Calculated properties

crystal; symmetry; system; functional; cell volume per atom [Å³ per atom]
InGa2AsSb2; P3m1; biaxially strained by -3% in the (10-10) plane; PBEsol; 27.5